TiTaCu2 (P4/nmm), (001) slab, slab: large by r2SCAN meta-GGA -> adsorption energy of H by r2SCAN -0.125 eV
orthorhombic cobalt ditelluride, (120) slab by r2SCAN meta-GGA -> adsorption energy of H by r2SCAN 0.12 eV, adsorption energy of N by r2SCAN 2.13 eV, adsorption energy of H less that of N by r2SCAN -2.009 eV
Mn3Al2B2 (Cmmm), (061) surface by r2SCAN meta-GGA -> adsorption energy of H by r2SCAN -0.47 eV, adsorption energy of S by r2SCAN -2.03 eV, adsorption energy of H less that of S by r2SCAN 1.56 eV
TaMoB (Cmcm) by r2SCAN meta-GGA -> adsorption energy of H by r2SCAN -1.07 eV, adsorption energy of N by r2SCAN -2.01 eV, adsorption energy of H less that of N by r2SCAN 0.94 eV
bcc niobium, (111) slab, slab: large by r2SCAN meta-GGA -> adsorption energy of H by r2SCAN -0.73 eV
AlIr2O6 (P321), (10-10) surface by r2SCAN meta-GGA -> adsorption energy of H by r2SCAN -1.49 eV, adsorption energy of CH3 by r2SCAN -0.23 eV, adsorption energy of H less that of CH3 by r2SCAN -1.25 eV
NaNi6Ge4 (P-6m2) by r2SCAN meta-GGA (remark: −0.90 eV on another face) -> adsorption energy of H by r2SCAN -0.485 eV
Ta8Zn (I4/mmm), (110) surface by r2SCAN meta-GGA -> adsorption energy of H by r2SCAN -1.154 eV
TaGe (P213), (110) surface by r2SCAN meta-GGA -> adsorption energy of H by r2SCAN -0.907 eV
HfZr (P-6m2), (0001) surface, slab: large by r2SCAN meta-GGA -> adsorption energy of H by r2SCAN -1.27 eV
ZrPd2Al5 (I4/mmm), (114) slab by r2SCAN meta-GGA -> adsorption energy of H by r2SCAN -0.549 eV, adsorption energy of CO by r2SCAN -1.43 eV, adsorption energy of H less that of CO by r2SCAN 0.88 eV
La4As3 (I-43d), (211) slab by r2SCAN meta-GGA -> adsorption energy of H by r2SCAN -1.059 eV, adsorption energy of CO by r2SCAN -2.78 eV, adsorption energy of H less that of CO by r2SCAN 1.72 eV